Computed values

barium hydride (BaH2) in P4/nmm, No. 129 / r2SCAN+rVV10 / E_form -0.64 eV/atom; vs experimental value: BaH2 (Pnma): formation enthalpy = -40.9 kcal/mol (298 K)
D019 ZrNi3 in P63/mmc, No. 194 / r²SCAN / D_calc 8.65 g/cm^3 / energy above the convex hull of competing phases -32 meV/atom / E_coh 5.35 eV/atom / electronic DOS g(EF) 0.33 per eV per atom; vs experimental value: density = 8.3 g/cm³
magnesium palladium fluoride (MgPdF4) in I4/mcm, No. 140 / r²SCAN / magnetic moment per atom 0.00 μ_B/atom
scandium gallium oxide (Sc3Ga5O12) in Pc, No. 7 / r²SCAN / D_calc 5.06 g/cm^3 / energy above the convex hull of competing phases 22 meV/atom / E_coh 5.75 eV/atom
BaPdH2 in P4/mbm / r²SCAN / mean atomic volume 16.3 A^3/atom
rubidium carbide (RbC8) in Pmmm, No. 47 / r²SCAN / E_form -0.05 eV/atom; vs experimental value: RbC8 (Fddd): formation enthalpy = -47.8 kJ/mol
potassium zinc beryllium oxide (K4ZnBeO4) in I222, No. 23 / r²SCAN / D_calc 3.20 g/cm^3 / E_coh 3.70 eV/atom
AsOBr in P21 / HSE06 / calculated minimum vertical gap between the valence and conduction bands 2.82 eV
GaNHF in P3m1, No. 156 / HSE06 / calculated VBM–CBM gap 5.14 eV
intermetallic RhAu3Sn4 in P-3m1, No. 164 / r2SCAN+rVV10 / average C_abs/V of a small sphere in water (λ = 700–1350 nm) 3.7 μm² per μm³ / average C_abs/V of a small sphere in water (λ = 400–700 nm) 13.8 μm² per μm³
PdPtSn2Se2 in P21 / r2SCAN+rVV10 / wavenumber of the softest optical phonon 79 cm-1 / frequency of the highest optical mode at the Γ point (LO–TO splitting included) 221 cm-1
palladium thallium indium selenide (Pd3TlInSe2) in R-3m, No. 166 / GGA-PBE / D_calc 8.83 g/cm^3 / energy above the convex hull of competing phases 54 meV/atom / E_coh 3.35 eV/atom / electronic DOS g(EF) 0.47 per eV per atom